When an ordered monolayer of the alcohol C8H18O (R-OH → RO* + H*, R = octyl, H* on a surface anion) on bare α-Al2O3(0001) (3.41 molecules per nm², 2 per cell) is calculated with rev-vdW-DF2 (remark: not checked against measurements; protons moved, so the layer isn't quite the equation's product; a surface atom has sunk, which raises the work function, and another form may be as low), the ΔE_rxn per molecule (vs uncoated surface + gas, negative if favourable) is -2.28 eV and the areal reaction energy ΔE/A (uncoated surface and gas as reference, ΔE < 0 favorable) is -7.8 eV/nm². We ran BEEF-vdW on rev-vdW-DF2 geometries on an ordered monolayer of the sulfonic acid C4H10O3S (R-SO3H → RSO3* + ½ H2, R = butyl) on bare Ru(0001) (4.54 molecules per nm², 2 per cell) (remark: not checked against measurements) and found that its ΔE_rxn per molecule (vs uncoated surface + gas, negative if favourable) is -1.53 eV and its work function of the bare surface is 5.23 eV. When an ordered monolayer of the alkene C8H7F9 (Si-H* + R-CH=CH2 → Si-CH2CH2R*, R = 1H,1H,2H,2H-perfluorohexyl) on Si(100)-(2×1), with one H on each dimer atom (3.38 molecules per nm², 2 per cell) is calculated with rev-vdW-DF2 (remark: not checked against measurements), the ΔE_rxn per molecule (vs uncoated surface + gas, negative if favourable) is -1.87 eV and the areal reaction energy ΔE/A (uncoated surface and gas as reference, ΔE < 0 favorable) is -6.3 eV/nm². We ran r²SCAN+rVV10 on rev-vdW-DF2 geometries on an ordered monolayer of the carboxylic acid C3H6O2 (R-COOH → RCOO* + ½ H2, R = ethyl) on pristine (0001) facet of Co (5.44 molecules per nm², 2 per cell) (remark: not checked against measurements) and found that its ΔE_rxn per molecule (vs uncoated surface + gas, negative if favourable) is -1.18 eV and its work function of the bare surface is 5.11 eV. We ran BEEF-vdW on rev-vdW-DF2 geometries on an ordered monolayer of the phosphonic acid C8H19O3P (R-PO(OH)2 → RPO3H* + ½ H2, R = octyl) on pristine (100) facet of Cu (3.94 molecules per nm², 1 per cell) (remark: not checked against measurements) and found that its ΔE_rxn per molecule (vs uncoated surface + gas, negative if favourable) is -1.63 eV and its work function of the bare surface is 4.77 eV. We ran rev-vdW-DF2 on an ordered monolayer of the carboxylic acid C13H23F3O2 (R-COOH → RCOO* + ½ H2, R = 12,12,12-trifluorododecyl) on pristine (110) facet of Mo (3.58 molecules per nm², 1 per cell) (remark: not checked against measurements; a carboxylate has bent over, and binds through its carbon too) and found that its ΔE_rxn per molecule (vs uncoated surface + gas, negative if favourable) is -3.40 eV and its areal reaction energy ΔE/A (uncoated surface and gas as reference, ΔE < 0 favorable) is -12.2 eV/nm². When an ordered monolayer of the phosphonic acid C12H27O3P (R-PO(OH)2 → RPO3H* + H*, R = dodecyl, H* on a surface anion) on bare rutile TiO2(110) (5.23 molecules per nm², 2 per cell) is calculated with r²SCAN+rVV10 on rev-vdW-DF2 geometries (remark: not checked against measurements; sensitive to the slab's thickness; not every molecule is bonded to the surface; protons moved, so the layer isn't quite the equation's product), the ΔE_rxn per molecule (vs uncoated surface + gas, negative if favourable) is -3.00 eV. We ran rev-vdW-DF2 on an ordered monolayer of the carboxylic acid C19H38O2 (R-COOH → RCOO* + H*, R = octadecyl, H* on a surface anion) on bare monoclinic WO3(001) (3.69 molecules per nm², 2 per cell) (remark: not checked against measurements; protons moved, so the layer isn't quite the equation's product) and found that its ΔE_rxn per molecule (vs uncoated surface + gas, negative if favourable) is -2.76 eV and its areal reaction energy ΔE/A (uncoated surface and gas as reference, ΔE < 0 favorable) is -10.2 eV/nm². When an ordered monolayer of the carboxylic acid C13H26O2 (R-COOH → RCOO* + H*, R = dodecyl, H* on a surface anion) on bare (001) surface of the monoclinic polymorph of HfO2 (3.79 molecules per nm², 1 per cell) is calculated with rev-vdW-DF2 (remark: not checked against measurements; includes a rearrangement of the surface), the ΔE_rxn per molecule (vs uncoated surface + gas, negative if favourable) is -3.33 eV and the areal reaction energy ΔE/A (uncoated surface and gas as reference, ΔE < 0 favorable) is -12.6 eV/nm². We ran BEEF-vdW on rev-vdW-DF2 geometries on an ordered monolayer of the sulfonic acid C8H18O3S (R-SO3H → RSO3* + H*, R = octyl, H* on a surface anion) on clean (111) facet of Cu2O (4.84 molecules per nm², 3 per cell) (remark: not checked against measurements; a non-stoichiometric surface may be more stable; not every molecule is bonded to the surface; protons moved, so the layer isn't quite the equation's product; includes a rearrangement of the surface) and found that its ΔE_rxn per molecule (vs uncoated surface + gas, negative if favourable) is -1.92 eV. When an ordered monolayer of the carboxylic acid C5H10O2 (R-COOH → RCOO* + H*, R = butyl, H* on a surface anion) on bare monoclinic ZrO2(-111) (2.25 molecules per nm², 1 per cell) is calculated with optB88-vdW on rev-vdW-DF2 geometries (remark: not checked against measurements), the ΔE_rxn per molecule (vs uncoated surface + gas, negative if favourable) is -2.94 eV. We ran r²SCAN+rVV10 on rev-vdW-DF2 geometries on an ordered monolayer of the thiol C4H10S (R-SH → RS* + ½ H2, R = butyl) on pristine (111) facet of Pt (3.75 molecules per nm², 1 per cell) (remark: not checked against measurements) and found that its ΔE_rxn per molecule (vs uncoated surface + gas, negative if favourable) is -2.03 eV and its work function of the bare surface is 5.82 eV.